compound; symmetry; method; energy of formation [eV/atom]
PbCdTe2; R-3m, #166; GGA-PBE; -0.34
In3Al2BN6; P31m, #157; PW91; -0.48